Within r2SCAN, silicon-site lithium (LiSi) in SiO<sub>2</sub> (space group I-42d, No. 122) (6.25% Li) is found to have a lattice constant a of 4.950 Å, a lattice constant c of 7.497 Å, a mean distance from the doped site to its 4 nearest neighbours of 1.830 Å and a change in volume per atom of 2.644 %.